DFT results

Crystal	Space group	System	Theory	Remark	Result
Ag2ZnIn2S5	Cm	(010) surface, 6.0 Å film	DFT (PBEsol)	doubtful: the gap is so narrow that the bands may be crossed or inverted	calculated minimum vertical band gap 0.215 eV
La8P4SeS2	C2/m	-	BEEF-vdW	-	near-Fermi-level density of states (DOS, window half-width ≈ 0.4 eV) 0.637 states/eV per atom; E_mix (ref. La8P4S3 and La8P4Se3, both C2/m) -1.030 meV/atom